We ran HSEsol on cubic perovskite BaO3Ti and found that its calculated band-gap energy is 3.11 eV. In the lab, BaO3Ti (Pm-3m) shows a band gap of 3.41 eV (thermal gap from high-temperature equilibrium conductivity (above 600 C), conductivity minimum vs PO2).
We ran DFT-HSE06 on cubic KO3Ta and found that its calculated band-gap energy is 3.43 eV. Experimentally, it has a band gap of 3.5 eV (perovskite, approximate).
We ran HSE06@PBE on GeO6Si2 (C222) and found that its calculated band-gap energy is 6.57 eV.
We ran GW (G0W0@PBE) on ordered MgSe0.25Te0.75 (P3m1) ((0001) plane strained biaxially by -1.5%, remaining dimensions unchanged) and found that its calculated band-gap energy is 3.38 eV.